## Fe6AlB6 in Cmmm
r2SCAN results
ΔHf: -0.28 eV/atom

## triclinic GaO₄V in #2
r2SCAN results
shear modulus of elasticity: 49 GPa
Young's modulus of elasticity: 128 GPa